Calculations on Co3Ni2ZnSi9 (C2/m) (close pair) with DFT-PBEsol (remark: doubtful) yield a pair interaction energy E_int (negative values indicate attraction) of 0.087 eV.
Calculations on triclinic Mg2Ga10B3N3P12 (No. 1) (near configuration) with r2SCAN+D4 (remark: doubtful: it includes the strain energy of another functional's geometry) yield a pair interaction energy E_int (negative values indicate attraction) of 1.845 eV.
With hybrid DFT (HSE06), we obtain for monoclinic Ta16V2N9 (No. 12) (intermediate defect pair) (remark: doubtful: it includes the strain energy of another functional's geometry) a pair interaction energy E_int (negative values indicate attraction) of -0.006 eV.
Calculations on Ba7ZrCa4Au4 (Cm) (middle pair) with PET-OMat-S (machine-learned potential) yield a pair interaction energy E_int (negative values indicate attraction) of 0.004 eV.
With r2SCAN-L, we obtain for orthorhombic HfW2MoSi7As (No. 38) (near configuration) (remark: doubtful: it includes the strain energy of another functional's geometry) a pair interaction energy E_int (negative values indicate attraction) of 0.003 eV.
Calculations on trigonal In3Ga21Te10Br2S12 (No. 143) (near configuration) with r2SCAN+D3(BJ) (remark: doubtful: it includes the strain energy of another functional's geometry) yield a pair interaction energy E_int (negative values indicate attraction) of 0.185 eV.
With PET-OMat-S (machine-learned potential), we obtain for triclinic Cs3Ca3SeI8 (No. 1) (near configuration) a pair interaction energy E_int (negative values indicate attraction) of -0.849 eV.
With GAM, we obtain for monoclinic Y7ScSi8 (No. 12) (near configuration) (remark: doubtful: it includes the strain energy of another functional's geometry) a pair interaction energy E_int (negative values indicate attraction) of -0.044 eV.